Q: What does r2SCAN give for HfGeO4 in I41/amd?
A: The donor level depth E_C − E_D (hydrogenic model) is 48.1 meV, the effective donor Bohr radius a_D is 10.9 angstrom and the static dielectric constant for point-charge screening is 13.6.

Q: What does r2SCAN give for CsRaBiTeO6 in P42/mmc?
A: The donor level depth E_C − E_D (hydrogenic model) is 3.46 meV, the effective donor Bohr radius a_D is 56.0 angstrom and the static dielectric constant for point-charge screening is 37.6.

Q: What does r2SCAN give for triclinic silver zinc gallium sulfide (AgZn₃GaS₅) in #1?
A: The donor level depth E_C − E_D (hydrogenic model) is 38.6 meV, the effective donor Bohr radius a_D is 21.5 angstrom and the static dielectric constant for point-charge screening is 8.7.

Q: What does r2SCAN give for tetragonal NaSr₄O₄F in #87?
A: The donor level depth E_C − E_D (hydrogenic model) is 44.01 meV, the effective donor Bohr radius a_D is 11.5 angstrom and the static dielectric constant for point-charge screening is 14.2.

Q: What does r2SCAN+rVV10 give for In2Se3 in Fddd?
A: The donor level depth E_C − E_D (hydrogenic model) is 13.9 meV, the effective donor Bohr radius a_D is 13.6 angstrom and the static dielectric constant for point-charge screening is 34.4.

Q: What does r2SCAN+rVV10 give for triclinic ZnInGaSnAs₂P₂ in #1?
A: The donor level depth E_C − E_D (hydrogenic model) is 4.9 meV, the effective donor Bohr radius a_D is 108.0 angstrom and the static dielectric constant for point-charge screening is 13.6.

Task: estimate the r2SCAN+rVV10 result for tetragonal Ag₂MgSiTe₄ in #121.
Answer: donor level depth E_C − E_D (hydrogenic model) 21.8 meV, effective donor Bohr radius a_D 33.5 angstrom and static dielectric constant for point-charge screening 9.8

Task: estimate the r2SCAN+rVV10 result for trigonal NaLiSrZnAs₂ in #156.
Answer: donor level depth E_C − E_D (hydrogenic model) 2.7 meV, effective donor Bohr radius a_D 142.9 angstrom and static dielectric constant for point-charge screening 18.5